* hcp Ru(10-10) under a thin melt-quenched SiO2 layer, layer of 39 atoms per nm², mean of 2 samples, cut with its top layer 0.78 Å above the next, 92 Å² surface cell: LAK + Boltzmann transport (remark: the same calculation in r2SCAN missed its lab check; a learned potential made the layer) non-specularity 1 − p of electron scattering (0 if specular) 0.815, surface-scattering contribution to the resistivity–thickness product per surface, thick-film limit, averaged over current directions 5.51 μΩ cm nm, resistivity size-effect coefficient per surface, Δρ × t, thick-film limit, transport along [1-210] 7.21 μΩ cm nm, resistivity size-effect coefficient per surface, Δρ × t, thick-film limit, transport along [0001] 3.81 μΩ cm nm
* Al-terminated C2/m CuAl(001) with one adsorbed Cl atom per cell, cut with its top layer 0.22 Å above the next (Al) layer, termination variant 1, 146 Å² surface cell, cell with β = 125°: r2SCAN + Boltzmann transport (remark: this method missed its lab check on pure metals; the bare face reconstructs in this cell) non-specularity 1 − p of electron scattering (0 if specular) 0.598, surface-scattering contribution to the resistivity–thickness product per surface, thick-film limit, averaged over current directions 14.03 μΩ cm nm, resistivity size-effect coefficient per surface, Δρ × t, thick-film limit, transport along [010] 10.18 μΩ cm nm, resistivity size-effect coefficient per surface, Δρ × t, thick-film limit, transport along [100] 17.86 μΩ cm nm, σ_diff per defect 4.5 Å², added resistivity × thickness versus the clean surface, scaled to one defect per nm² 1.05 μΩ cm nm
* hcp Ru(0001) with an ordered adlayer of one O atom per primitive surface cell, primitive surface cell: LAK + Boltzmann transport (remark: the same calculation in r2SCAN missed its lab check; the layer's order was imposed; the layer has no moiré or disorder to scatter from) non-specularity 1 − p of electron scattering (0 if specular) 0.031, resistivity increase due to surface scattering times film thickness, per surface, for thick films 0.22 μΩ cm nm
* CsCl-type OsAl(110) with one adsorbed O atom per cell, 102 Å² surface cell: PBEsol + Boltzmann transport (remark: the same calculation in r2SCAN missed its lab check on pure metals; the bare face reconstructs in this cell) non-specularity 1 − p of electron scattering (0 if specular) 0.696, surface-scattering contribution to the resistivity–thickness product per surface, thick-film limit, averaged over current directions 7.55 μΩ cm nm, resistivity size-effect coefficient per surface, Δρ × t, thick-film limit, transport along [001] 3.25 μΩ cm nm, resistivity size-effect coefficient per surface, Δρ × t, thick-film limit, transport along [1-10] 11.88 μΩ cm nm, σ_diff per defect 12.0 Å², added resistivity × thickness versus the clean surface, scaled to one defect per nm² 1.30 μΩ cm nm
* aluminum-terminated Os₂Al₃-type Ru₂Al₃(101) with an atomically flat, uncontaminated surface, slab cut with (Ru) as the second layer, 0.60 Å beneath the top one, primitive surface mesh: PBEsol + Boltzmann transport (remark: the same calculation in r2SCAN missed its lab check on pure metals) non-specularity 1 − p of electron scattering (0 if specular) 0.881, surface-scattering contribution to the resistivity–thickness product per surface, thick-film limit, averaged over current directions 38.42 μΩ cm nm, resistivity size-effect coefficient per surface, Δρ × t, thick-film limit, transport along [010] 5.18 μΩ cm nm, resistivity size-effect coefficient per surface, Δρ × t, thick-film limit, transport along [10-1] 71.67 μΩ cm nm, diffuse fraction (1 − p) for the unrelaxed atomic positions, 0 for mirror-like reflection 0.852, thickness-normalized surface resistivity contribution, Δρ·t per surface, thick film, hypothetical perfectly diffuse surface 43.61 μΩ cm nm
* Al-terminated L12 Al3Sc(100) with one adsorbed H atom per cell, 134 Å² surface supercell: r2SCAN + Boltzmann transport (remark: this method missed its lab check on pure metals) non-specularity 1 − p of electron scattering (0 if specular) 0.115, resistivity increase due to surface scattering times film thickness, per surface, for thick films 3.08 μΩ cm nm, σ_diff per defect 12.9 Å², added resistivity × thickness versus the clean surface, scaled to one defect per nm² 3.45 μΩ cm nm
* face-centred cubic aluminum (111) with 8.1 × 10¹⁸ carbon atoms per m², deposited randomly and annealed, averaged over 2 independent structures, in-plane cell area 111 Å²: r2SCAN + Boltzmann transport (remark: this method missed its lab check) non-specularity 1 − p of electron scattering (0 if specular) 0.915, resistivity increase due to surface scattering times film thickness, per surface, for thick films 8.67 μΩ cm nm
* CsCl-type IrAl(110) under a thin melt-quenched SiOCH layer, layer of 54 atoms per nm², mean of 2 samples, 101 Å² surface cell: PBEsol with spin–orbit coupling + Boltzmann transport (remark: the same calculation in r2SCAN missed its lab check on pure metals; a learned potential made the layer; a wider cell would probably scatter more) non-specularity 1 − p of electron scattering (0 if specular) 0.377, surface-scattering contribution to the resistivity–thickness product per surface, thick-film limit, averaged over current directions 16.37 μΩ cm nm, resistivity size-effect coefficient per surface, Δρ × t, thick-film limit, transport along [001] 11.47 μΩ cm nm, resistivity size-effect coefficient per surface, Δρ × t, thick-film limit, transport along [1-10] 21.13 μΩ cm nm
* Si-terminated fluorite CoSi2(111) with one adsorbed Cl atom per cell, cut with its top layer 0.77 Å above the next (Co) layer, 147 Å² surface cell: LAK + Boltzmann transport (remark: the same calculation in r2SCAN missed its lab check on pure metals) non-specularity 1 − p of electron scattering (0 if specular) 0.486, resistivity increase due to surface scattering times film thickness, per surface, for thick films 9.26 μΩ cm nm, σ_diff per defect 27.6 Å², added resistivity × thickness versus the clean surface, scaled to one defect per nm² 5.27 μΩ cm nm
* C54 TiSi2(001) with one adsorbed H atom per cell, 157 Å² surface cell, with a the shortest axis and c the longest: LAK + Boltzmann transport (remark: the same calculation in r2SCAN missed its lab check on pure metals; the bare face reconstructs in this cell) non-specularity 1 − p of electron scattering (0 if specular) 0.394, surface-scattering contribution to the resistivity–thickness product per surface, thick-film limit, averaged over current directions 6.46 μΩ cm nm, resistivity size-effect coefficient per surface, Δρ × t, thick-film limit, transport along [100] 5.54 μΩ cm nm, resistivity size-effect coefficient per surface, Δρ × t, thick-film limit, transport along [010] 7.40 μΩ cm nm, σ_diff per defect 20.3 Å², added resistivity × thickness versus the clean surface, scaled to one defect per nm² 3.32 μΩ cm nm
* bcc Mo(211) with one adsorbed Ti atom per cell, 146 Å² surface cell: LAK + Boltzmann transport (remark: the same calculation in r2SCAN missed its lab check) non-specularity 1 − p of electron scattering (0 if specular) 0.596, surface-scattering contribution to the resistivity–thickness product per surface, thick-film limit, averaged over current directions 7.07 μΩ cm nm, resistivity size-effect coefficient per surface, Δρ × t, thick-film limit, transport along [1-1-1] 6.61 μΩ cm nm, resistivity size-effect coefficient per surface, Δρ × t, thick-film limit, transport along [01-1] 7.53 μΩ cm nm, σ_diff per defect 33.9 Å², added resistivity × thickness versus the clean surface, scaled to one defect per nm² 4.02 μΩ cm nm
* thin Al₂O₃ layer, melted and quenched, on top of an hcp-Ru(10-11) surface, 52 at./nm² overlayer, 2-sample average, termination with as-cut d_12 = 0.34 Å, surface cell A = 105 Å²: LAK + Boltzmann transport (remark: the same calculation in r2SCAN missed its lab check; a learned potential made the layer) non-specularity 1 − p of electron scattering (0 if specular) 0.788, surface-scattering contribution to the resistivity–thickness product per surface, thick-film limit, averaged over current directions 7.09 μΩ cm nm, resistivity size-effect coefficient per surface, Δρ × t, thick-film limit, transport along [1-210] 7.13 μΩ cm nm, resistivity size-effect coefficient per surface, Δρ × t, thick-film limit, transport along [10-1-2] 7.04 μΩ cm nm